Calculated properties

Crystal  Symmetry  Case  Functional  Electron affinity [eV]
rock-salt RbBr  Fm-3m  (001) surface, 13.6 Å film  DFT (LDA)  1.3
Cs3BrI2  P4/mmm  (110)-oriented surface, 6.3 Å thick layer  DFT-PBEsol  1.4
Ga5AlN6  P31m  (10-10) surface, 4.8 Å film  HSE06@PBE  3.8
YIn2N3  Immm  (010)-oriented surface, 4.8 Å thick layer  rev-vdW-DF2  4.0